Simulation summary

## BCl12Sc7 (R-3), Hf dopant on a Sc site (next to 6 Cl), substitution level 1/14
r2SCAN results
density of states within about 0.4 eV of the Fermi level: 0.357 states/eV per atom

## AuS2Sb (P-1), neutral S vacancy (site 2 of 2), 32-atom supercell, referenced to the pure elements
r2SCAN+D3(BJ)-ATM results
formation energy: 1.65 eV

## ThPt4Ge12 (Im-3), neutral Th interstitial, 34-atom cell
PBEsol results
density of states within about 0.4 eV of the Fermi level: 0.363 states/eV per atom

## AsB4P3 (I-42m)
HSE06 results
computed band gap: 1.91 eV